Simulation summary

Within vdW-DF3-opt2, epsilon-Au3In (+2.25% [010]/[100] shear strain) is found to have a D(E) averaged from about 0.2 eV below to about 0.2 eV above EF of 0.315 states/eV per atom.
Within r²SCAN, Ti2Rh in I4/mmm (at 10 GPa) is found to have a D(E) averaged from about 0.2 eV below to about 0.2 eV above EF of 0.383 states/eV per atom and a ⟨vF⟩ of 4.913 10⁵ m/s.
ordered La3InSn0.5Ge0.5 in F222, no. 22 was studied in HSE12, where its D(E) averaged from about 0.2 eV below to about 0.2 eV above EF equals 0.625 states/eV per atom.
Within LDA, Pt6GaSn in Fm-3m, no. 225 (under 12 GPa) is found to have a D(E) averaged from about 0.2 eV below to about 0.2 eV above EF of 0.467 states/eV per atom.
RhGa2Al6 in P-62m, no. 189 was studied in HSE03+SOC, where its D(E) averaged from about 0.2 eV below to about 0.2 eV above EF equals 0.223 states/eV per atom.
Within HSE06, MnNiSn in F-43m, no. 216 is found to have a D(E) averaged from about 0.2 eV below to about 0.2 eV above EF of 0.440 states/eV per atom, a spin polarisation near the Fermi level of -19.57 % and a largest atomic spin magnetic moment of 4.110 μB.
Within r²SCAN, L12 TiCo3 in Pm-3m, no. 221 (+2.4% uniaxial deformation along [111], cell otherwise fixed) (remark: doubtful) is found to have a D(E) averaged from about 0.2 eV below to about 0.2 eV above EF of 0.824 states/eV per atom, a ⟨vF⟩ of 2.765 10⁵ m/s, a spin polarisation near the Fermi level of -92.98 %, a largest atomic spin magnetic moment of 1.312 μB, a strain energy per atom of 7.631 meV/atom and an axial stress under uniaxial loading (tensile positive) of 8.572 GPa.
Within HSE06, Mn6CN2 in P-31m, no. 162 (under 10 GPa) is found to have a D(E) averaged from about 0.2 eV below to about 0.2 eV above EF of 0.348 states/eV per atom, a spin polarisation near the Fermi level of -42.30 % and a largest atomic spin magnetic moment of 3.247 μB.
Within AM05, CMn2 in P-3m1, no. 164 is found to have a D(E) averaged from about 0.2 eV below to about 0.2 eV above EF of 1.002 states/eV per atom, a ⟨vF⟩ of 2.312 10⁵ m/s, a spin polarisation near the Fermi level of 38.61 % and a largest atomic spin magnetic moment of 1.822 μB.
Within r2SCAN+rVV10, Hf3RhMn2Al3 in P-62m, no. 189 is found to have a D(E) averaged from about 0.2 eV below to about 0.2 eV above EF of 0.677 states/eV per atom, a spin polarisation near the Fermi level of -9.43 % and a largest atomic spin magnetic moment of 3.086 μB.
Within LDA, Zn3Al4Ga in R-3m, no. 166 (+1.2% [1-100]/[11-20] shear strain) is found to have a D(E) averaged from about 0.2 eV below to about 0.2 eV above EF of 0.346 states/eV per atom.
Pt5CuSi in P4/mmm, no. 123 (with the lattice vectors of Pt5AgSi) was studied in PBEsol, where its D(E) averaged from about 0.2 eV below to about 0.2 eV above EF equals 0.816 states/eV per atom, its GH equals 67.10 GPa, its Young's modulus (Voigt–Reuss–Hill average) equals 180.5 GPa, its C11 equals 268.1 GPa, its C12 equals 175.8 GPa and its C13 equals 153.8 GPa.
BaPt2P in I41/amd (+4.5% biaxial strain in the (110) plane) was studied in PBEsol, where its D(E) averaged from about 0.2 eV below to about 0.2 eV above EF equals 0.325 states/eV per atom, its strain energy per atom equals 34.67 meV/atom and its ⟨σ∥⟩ (tension positive) equals 4.892 GPa.
MoCr2Ge in Ama2 was studied in mBEEF, where its D(E) averaged from about 0.2 eV below to about 0.2 eV above EF equals 0.676 states/eV per atom.
Cs2IrCl2Br4 in I4/mmm, no. 139 was studied in v2-sregTM, where its D(E) averaged from about 0.2 eV below to about 0.2 eV above EF equals 0.762 states/eV per atom, its spin polarisation near the Fermi level equals -86.59 % and its largest atomic spin magnetic moment equals 0.596 μB.
Within r²SCAN, Mo3Co2Cu3 in R32, no. 155 (with the lattice vectors of Mo3Rh2Cu3) is found to have a D(E) averaged from about 0.2 eV below to about 0.2 eV above EF of 0.637 states/eV per atom, a spin polarisation near the Fermi level of -19.51 %, a GH of 51.34 GPa, a Young's modulus (Voigt–Reuss–Hill average) of 137.3 GPa, a C11 of 215.5 GPa and a C12 of 87.08 GPa.
Within MS2, CdSnS in P3m1, no. 156 is found to have a D(E) averaged from about 0.2 eV below to about 0.2 eV above EF of 0.332 states/eV per atom and a ⟨vF⟩ of 7.825 10⁵ m/s.
Hf3PO in Cmcm, no. 63 was studied in optPBE-vdW, where its D(E) averaged from about 0.2 eV below to about 0.2 eV above EF equals 0.543 states/eV per atom.
Sr2IrInO6 in C2/m, no. 12 was studied in r2SCAN-L, where its D(E) averaged from about 0.2 eV below to about 0.2 eV above EF equals 0.454 states/eV per atom, its spin polarisation near the Fermi level equals -97.31 % and its largest atomic spin magnetic moment equals 1.051 μB.
Within r²SCAN, SiGe2 in P6222 is found to have a D(E) averaged from about 0.2 eV below to about 0.2 eV above EF of 0.395 states/eV per atom.
In3Al2N2As3 in R3m, no. 160 was studied in TASK, where its D(E) averaged from about 0.2 eV below to about 0.2 eV above EF equals 0.061 states/eV per atom.
RhCu2Al4 in Cmmm, no. 65 ((001)-plane biaxial strain: +1%) was studied in optB86b-vdW, where its D(E) averaged from about 0.2 eV below to about 0.2 eV above EF equals 0.243 states/eV per atom.
Cu2Ni3Sn2 in C2/m (at 9 GPa) was studied in r²SCAN, where its D(E) averaged from about 0.2 eV below to about 0.2 eV above EF equals 0.519 states/eV per atom.
Hf6RuTeSe in P-6, no. 174 was studied in HSE06, where its D(E) averaged from about 0.2 eV below to about 0.2 eV above EF equals 0.423 states/eV per atom.